Calculated properties

| Compound | System | Theory | Remark | Reaction energy from the separated reactants to the adsorbed products [eV] |
|---|---|---|---|---|
| Cu2O(100) with 5.6 bridging OH per nm² (a model of copper's native oxide) | reaction O-H* + Mo(NtBu)2(NMe2)2 → O-Mo(NtBu)(NHtBu)(NMe2)2* (Mo(NtBu)2(NMe2)2 = bis(tert-butylimido)bis(dimethylamido)molybdenum), 1.43 nm² cell | rev-vdW-DF2//r²SCAN+rVV10 | not checked against measurements | -1.20 |